{"compound": "tetragonal TiBaO₃", "system": "Hf_Ti", "method": "DFT (r2SCAN)", "remark": "the perfect host is probably unstable at 0 K; this charge state isn't settled", "nearest-neighbor Hf-O distance (charge state +1) [Å]": 2.02, "displacement of Hf from the lattice site in charge state +1 [Å]": 0.08}
{"compound": "tausonite (TiSrO₃)", "system": "Hf_Sr", "method": "DD-RSH-CAM", "nearest-neighbor Hf-O distance (charge state +2) [Å]": 2.02, "displacement of Hf from the lattice site in charge state +2 [Å]": 0.78, "nearest-neighbor Hf-O distance (charge state +1) [Å]": 2.02, "displacement of Hf from the lattice site in charge state +1 [Å]": 0.79}